Calculated properties

PBE predicts that AlBN2 (P-4m2) has an electron band mass of 0.41 m_0.
PBEsol predicts that hexagonal tantalum diboride (under 9 GPa pressure) has an elastic stiffness c13 of 240.3 GPa, an elastic stiffness c33 of 537.0 GPa, an elastic stiffness c44 of 252.9 GPa, a Poisson's ratio (Hill) of 0.229, a polycrystalline longitudinal sound velocity of 7.253 km/s and a polycrystalline transverse sound velocity of 4.300 km/s.